DFT results

1. Si-site vacancy close to the SiO₂/4H-SiC interface, model 3 with SiO₂ on both polar faces, 3.2 Å into the 4H-SiC from interface 1, the Si face, (0001), of 4H-SiC against SiO2, at a site bonded to 4 C, Fermi level at the VBM of 4H-SiC, against Si: HISS (remark: one site in one model; not checked against measurements) formation energy (charge -1) 9.63 eV, formation energy (charge -2) 12.11 eV, formation energy (charge -3) 15.28 eV, formation energy (charge -4) 19.05 eV
2. self-trapped holes (a peroxide at charge +2) in amorphous Ga-Zn oxide (Ga:Zn = 1:2), around an O site at the top of the valence band, on atoms within a few Å, Zn neighbours originally at 1.94, 1.95, 1.99 and 2.04 Å, Fermi level at the CBM, referenced to the perfect film: HSE06 (relaxed in HSE06) (remark: a learned potential made the glass; not checked against measurements, and a related check on crystals missed; one site in one model) formation energy (charge +2) 4.71 eV, formation energy (charge +1) 2.38 eV